Calculated properties

We ran r2SCAN with HSE06 band edges on B on Si's site in gamma-Si3N4 (space group Fd-3m) (site 8a at 0.12 0.12 0.12, in the growth that favours it most) and found that its formation energy (EF = Eg/2) is 2.86 eV.
When hexagonal Laves phase Ir2Mg (0001) (terminated by a half-occupied layer of Mg, with 3 Ir beneath) is calculated with r2SCAN, the work function φ is 4.26 eV.
When orthorhombic perovskite VCaO3 is calculated with r2SCAN+U, the hull distance is 0.0 meV/atom and the calculated density is 4.29 g/cm³. As measured, it has a density of 4.291 g/cm³ (perovskite type, X-ray cell volume).
We ran HSE06 on Te on the Zn site in ZnCdTe2 (space group Cm, monoclinic) (site 2a at 0.49 0 0.49) and found that its (2-/-) CTL above the VBM is 1.47 eV and its (2-/-) CTL below the CBM is 0.36 eV.